We ran hybrid DFT (HSE06) on Zr2IrAu (Pmc21) and found that its density of states within about 0.2 eV of the Fermi level is 0.430 states/eV per atom.

We ran MS0 on VLiCs2I6 (P-3m1, #164) (+2% [0001] uniaxial strain) and found that its density of states within about 0.2 eV of the Fermi level is 0.512 states/eV per atom, its spin polarisation near the Fermi level is 99.97 % and its largest spin moment on one atom is 2.027 μB.

We ran DFT (r2SCAN) on Co2Se3 (P21/m, #11) (+1% [001] uniaxial strain) and found that its density of states within about 0.2 eV of the Fermi level is 0.348 states/eV per atom.

We ran BEEF-vdW on Cu2Pt3Ti (Cmmm, #65) and found that its density of states within about 0.2 eV of the Fermi level is 0.406 states/eV per atom.

We ran DFT (LDA) on VSi2 (I4/mmm, #139) and found that its density of states within about 0.2 eV of the Fermi level is 0.397 states/eV per atom, its mean Fermi velocity is 5.072 10⁵ m/s and its energy relative to the P6422 structure is 72.73 meV/atom.

We ran DFT (LDA) on L12 AlPt3 ((111) biaxial strain, ε = -1%) and found that its density of states within about 0.2 eV of the Fermi level is 0.658 states/eV per atom and its mean Fermi velocity is 3.875 10⁵ m/s.

When 1T-SiTe2 (-3% [11-20] uniaxial strain) is calculated with BEEF-vdW, the density of states within about 0.2 eV of the Fermi level is 0.443 states/eV per atom, the mean Fermi velocity is 5.343 10⁵ m/s, the energy relative to the unstrained cell is 4.066 meV/atom and the uniaxial stress, positive in tension is -1.619 GPa.

When MgY2Ni4Ge3 (P-4m2) is calculated with OFR2, the density of states within about 0.2 eV of the Fermi level is 0.633 states/eV per atom.

We ran hybrid DFT (HSE06) on SnBi2PtO6 (R3, #146) (constrained to the PtIn2SnO6 lattice) and found that its density of states within about 0.2 eV of the Fermi level is 0.309 states/eV per atom.

When Cu3IrSc4 (P4/mmm, #123) is calculated with DFT (PBEsol), the density of states within about 0.2 eV of the Fermi level is 0.728 states/eV per atom, the shear modulus (Hill average) is 43.16 GPa, the Young's modulus (Hill average) is 114.8 GPa, the elastic constant C11 is 148.7 GPa, the elastic constant C12 is 97.87 GPa and the elastic constant C13 is 91.88 GPa.

We ran hybrid DFT (HSE06) on ordered Sr0.25Ca0.75Cu (P3m1, #156) and found that its density of states within about 0.2 eV of the Fermi level is 0.436 states/eV per atom.

We ran DFT (PBEsol) on Ti2V3Rh (R-3m) and found that its density of states within about 0.2 eV of the Fermi level is 0.670 states/eV per atom, its shear modulus (Hill average) is 70.53 GPa, its Young's modulus (Hill average) is 188.1 GPa, its elastic constant C11 is 262.5 GPa, its elastic constant C12 is 128.3 GPa and its elastic constant C13 is 154.5 GPa.

When Al3Ni2 (P-3m1, #164) (constrained to the Rh2Al3 lattice) is calculated with WC, the density of states within about 0.2 eV of the Fermi level is 0.285 states/eV per atom.

We ran optPBE-vdW on Ga4Co2Sc (R-3m, #166) and found that its density of states within about 0.2 eV of the Fermi level is 0.626 states/eV per atom.

We ran PBEsol+U on CuSrAsF (P4/nmm, #129) and found that its density of states within about 0.2 eV of the Fermi level is 0.363 states/eV per atom.

We ran DFT (r2SCAN) on Cd2MgSeTe2 (Immm, #71) and found that its density of states within about 0.2 eV of the Fermi level is 0.164 states/eV per atom.

We ran DFT (PBEsol) on NdTeF (P4/nmm, #129) and found that its density of states within about 0.2 eV of the Fermi level is 2.744 states/eV per atom, its spin polarisation near the Fermi level is 94.39 % and its largest spin moment on one atom is 3.007 μB.

We ran DFT (r2SCAN) on Ga2NiCo4Cu (R-3m, #166) and found that its density of states within about 0.2 eV of the Fermi level is 0.826 states/eV per atom, its spin polarisation near the Fermi level is -55.64 % and its largest spin moment on one atom is 1.378 μB.

We ran BEEF-vdW on CoTi (Pm-3m, #221) ((110) biaxial strain, ε = +1%) and found that its density of states within about 0.2 eV of the Fermi level is 0.931 states/eV per atom, its mean Fermi velocity is 3.355 10⁵ m/s, its spin polarisation near the Fermi level is 49.46 %, its largest spin moment on one atom is 1.003 μB, its energy relative to the unstrained cell is 1.683 meV/atom and its mean in-plane stress, positive in tension is 2.478 GPa.

When GaZnTiZr (I-4m2, #119) ((001) biaxial strain, ε = -3.6%) is calculated with DFT (r2SCAN), the density of states within about 0.2 eV of the Fermi level is 0.722 states/eV per atom, the mean Fermi velocity is 3.986 10⁵ m/s, the energy relative to the unstrained cell is 19.90 meV/atom and the mean in-plane stress, positive in tension is -5.293 GPa.

When SnCo2Mn (Fm-3m, #225) (+3% [110] uniaxial strain) is calculated with hybrid DFT (HSE06) (remark: doubtful: the cells may be in different spin or electronic states, so their differences needn't come from the stated change), the density of states within about 0.2 eV of the Fermi level is 0.458 states/eV per atom, the spin polarisation near the Fermi level is -40.63 % and the largest spin moment on one atom is 3.815 μB. Experiment gives unstrained SnCo2Mn (L2_1, Fm-3m) an ordered moment of 3.6 μB (for Mn).

When GaCu2CoSc4 (R-3m, #166) ((10-10) biaxial strain, ε = -2.4%) is calculated with DFT (PBEsol), the density of states within about 0.2 eV of the Fermi level is 0.620 states/eV per atom, the energy relative to the unstrained cell is 10.56 meV/atom and the mean in-plane stress, positive in tension is -4.319 GPa.

When PdPtCo6 (Fm-3m, #225) is calculated with DFT (r2SCAN), the density of states within about 0.2 eV of the Fermi level is 0.660 states/eV per atom, the spin polarisation near the Fermi level is -62.22 % and the largest spin moment on one atom is 2.111 μB.

We ran DFT (r2SCAN) on rhombohedral FeLaO3 (-2% [11-20] uniaxial strain) and found that its density of states within about 0.2 eV of the Fermi level is 0.203 states/eV per atom, its spin polarisation near the Fermi level is -16.70 %, its largest spin moment on one atom is 3.885 μB, its energy relative to the unstrained cell is 3.237 meV/atom and its uniaxial stress, positive in tension is -3.902 GPa. In experiments on unstrained FeLaO3 (Pnma), the ordered moment is 4.6 μB (for Fe).